compound & space group & case & functional & remark & ΔE_sub [eV] \\
\hline
infinite-layer CaCuO2 & - & calcium-site niobium, sublattice concentration 1/8 & PET-OMAD-S (machine-learned potential) & - & 0.09 \\
Sn2Si5Ge7 & P1 & germanium-site phosphorus (site 2 of 7), sublattice concentration 1/14 & HSE06 & doubtful & 0.48 \\
MnFe2Ge3 & Cmmm & germanium-site indium (site 2 of 2), sublattice concentration 1/18 & GGA-PBEsol & - & 0.93 \\
HfTiMoSi6 & P2 & titanium-site scandium, sublattice concentration 1/4 & optPBE-vdW & doubtful: it includes the strain energy of another functional's geometry & 0.48 \\
cubic double perovskite Sr2AlNbO6 & - & niobium-site zirconium, sublattice concentration 1/4 & HSE06 & doubtful: it includes the strain energy of another functional's geometry & 1.54 \\
γ-Nb4N3 & - & niobium-site scandium (4-fold site), sublattice concentration 1/20 & N12 & doubtful: it includes the strain energy of another functional's geometry & -0.56 \\
SrPt4Ge12 & Im-3 & Si substituting for Ge, 1 in 24 & GGA-PBEsol & - & -0.07 \\
Sn8GeSi7 & P-4 & As substituting for Sn (site 2 of 4), 1 in 16 & PET-OMAD-S (machine-learned potential) & - & 0.26 \\
Sc2PBi & R-3m & scandium-site zirconium, sublattice concentration 1/14 & PET-OMAD-S (machine-learned potential) & - & 0.35 \\
InGaBAs3 & Imm2 & arsenic-site germanium (next to 2 B), sublattice concentration 1/15 & HSE06 & doubtful: it includes the strain energy of another functional's geometry & 0.86 \\
wolframite-type MgWO4 & P2/c & In substituting for Mg, 1 in 4 & r²SCAN & - & 4.13 \\
Ca4IrO6 & R-3c & oxygen-site carbon, sublattice concentration 1/24 & r2SCAN+rVV10 & doubtful: it includes the strain energy of another functional's geometry & 5.65 \\
La2O3 & R-3 & lanthanum-site strontium (site 2 of 3), sublattice concentration 1/12 & PET-OMat-S (machine-learned potential) & - & 3.36 \\
In6GaPAs6 & Cm & arsenic-site silicon (site 2 of 6), sublattice concentration 1/18 & PET-OMat-S (machine-learned potential) & - & 1.37 \\
B2 MnPd & Pm-3m & Nb substituting for Pd, 1 in 16 & PET-OMat-S (machine-learned potential) & - & 0.82 \\
Ga3AlP4 & C2221 & In substituting for Ga (site 1 of 2), 1 in 12 & PET-OMAD-S (machine-learned potential) & - & 0.50 \\
Cd3ZnSe4 & P-43m & zinc-site lithium, sublattice concentration 1/4 & r²SCAN & - & 0.20 \\
InAlP2 & Pm & phosphorus-site silicon (site 1 of 6), sublattice concentration 1/12 & HSE06 & doubtful: it includes the strain energy of another functional's geometry & 2.34 \\
stannite-type Cu2ZnSnS4 & - & sulfur-site bismuth, sublattice concentration 1/16 & HSE06 & doubtful: it includes the strain energy of another functional's geometry & 2.51 \\
NaAg2BiBr6 & R3 & sodium-site zinc, sublattice concentration 1/4 & r2SCAN+D3(BJ)-ATM & - & 3.27 \\
Ba2SrTi3O9 & Cm & barium-site yttrium, sublattice concentration 1/4 & GGA-PBEsol & - & -0.43 \\
Rb2CrH5 & P4/mmm & chromium-site nickel, sublattice concentration 1/4 & r2SCAN+rVV10 & not the ground state & -0.03 \\
K4Na2AsBi & P-6m2 & bismuth-site selenium, sublattice concentration 1/4 & GGA-PBEsol & - & -1.15 \\
P4N6O & Pnnm & phosphorus-site antimony (next to 4 N), sublattice concentration 1/16 & HSE06 & - & 4.58 \\
In2GaAl3Sb6 & Pm & antimony-site silicon (site 4 of 6), sublattice concentration 1/24 & r²SCAN & doubtful & 1.14 \\
MgY2Ag & Fm-3m & silver-site platinum, sublattice concentration 1/8 & HSE06 & - & -2.05 \\
Sn2SiGe3 & P1 & germanium-site bismuth (site 3 of 6), sublattice concentration 1/12 & HSE06 & doubtful & 1.08 \\
Sr6PtBi2 & P-62m & strontium-site hafnium (11-fold site), sublattice concentration 1/18 & PET-MAD-S 1.6 (machine-learned potential) & - & 2.81 \\
palmierite-type Sr3V2O8 & - & vanadium-site niobium, sublattice concentration 1/4 & HSE06 & doubtful: it includes the strain energy of another functional's geometry & 0.12 \\
Mg2In9Sn & P4/mmm & magnesium-site calcium, sublattice concentration 1/4 & GGA-PBEsol & - & -1.07 \\
KCu2NbSe4 & Pm & copper-site cadmium (site 2 of 2), sublattice concentration 1/8 & PET-OMat-S (machine-learned potential) & - & 0.38 \\
Hg2GeSiAs4 & I-4 & Ag substituting for Hg (site 1 of 2), 1 in 8 & SOGGA & doubtful: it includes the strain energy of another functional's geometry & 0.53 \\